Computed values

amorphous InGaZnO₄ with a low mass density of 5.53 g cm⁻³, In atom (with a share of the trapped electrons; neighbours O at 2.18, 2.28 and 2.42 Å; nearest metal Ga at 3.05 Å; 3.42 Å from the defect) at interstitial H (charge -1; as a hydroxyl; nearest metals Zn at 2.4 Å, Zn at 2.5 Å, Zn at 2.6 Å, In at 3.3 Å and Ga at 3.4 Å) / r2SCAN ΔSCF (remark: not checked against measurements; a learned potential made the glass; it may ionize in a larger cell; metals trap two of the electrons, and in HSE06 such forms are almost never as stable as charge +1; includes a lasting rearrangement of the glass; without the cell's charged background, about 0.2 eV higher per unit of positive charge) / core-level In 3d binding-energy shift (relative to its element's mean in the defect-free film): -0.45 eV